First-principles data

According to optB88-vdW//r2SCAN+rVV10, the reaction MoF6 → MoF4* + F* + F* at a full inhibitor layer of pyridine (bound by pyridine → C5H4N* + ½ H2; 4.6 per nm²) on clean (110) facet of Mo (A = 1.54 nm² per cell) (remark: not checked against measurements; the inhibitors move aside, over an unknown barrier; the top may be a constrained point on the way into the layer) has a transition-state energy (relative to the separated reactants) of -1.39 eV.